Calculated properties

Calculations on a surface Ir atom (bonded to 9 Ir, and to Co of the adsorbate; 1.2 Å below the adsorbate-free surface's top heavy atom; one of 2 alike) beside intact adsorbed CoCp(CO)2 on Ir(111)-(2×2)-O (θ = 1/4, fcc sites) (at a coverage of 0.98/nm²) with r²SCAN ΔSCF on r²SCAN+rVV10 geometries (remark: its lab check passed, but had no case like this; partly dissociated, with a bond stretched by over 18%; at best metastable, as a reacted form is lower; a bond of the surface opens) yield a core-level Ir 4f7/2 binding energy (from the Fermi level, calibrated to one measured line) of 60.49 eV, a core-level Ir 4f7/2 binding-energy shift (relative to the substrate's own line) of -0.31 eV, an initial-state part of the Ir 4f7/2 shift (relative to the substrate's own line) of -0.32 eV and a final-state (screening) part of the Ir 4f7/2 shift (relative to the substrate's own line) of 0.01 eV.